compound & system & functional & remark & net growth per cycle of silicon at a deposition temperature of 100 °C [atoms/nm²] & net growth per cycle of titanium at a deposition temperature of 100 °C [atoms/nm²] & net growth per cycle of silicon at a deposition temperature of 200 °C [atoms/nm²] & net growth per cycle of titanium at a deposition temperature of 200 °C [atoms/nm²] & net growth per cycle of silicon at a deposition temperature of 400 °C [atoms/nm²] & net growth per cycle of titanium at a deposition temperature of 400 °C [atoms/nm²] \\
\hline
thermal ALD of TiSi2 on Si/Ti-terminated C54-TiSi2(131) (axes a < b < c) from Ti(CH3)2Cp2, then Si3H8 & doses: 10 Pa for 2 s then 100 Pa for 10 s, with 5 s purges & a mean-field microkinetic model on r2SCAN+rVV10//rev-vdW-DF2 (worse than guessing on published processes) & this model missed its lab check; the model has no sink for the precursor's carbon, so any that stays limits growth; saturation is unsure, as dense layers rebuild the surface; no growth of TiSi2, with solid C favoured; that may be false, as this functional puts deposition too far uphill & 0.00 & 0.00 & 0.00 & 0.00 & 0.00 & 0.00 \\